Simulation summary

orthorhombic SrCdZn₂Sn (No. 44) was studied in r2SCAN, where its phonon-limited resistivity at 300 K equals 23.3 μΩ cm.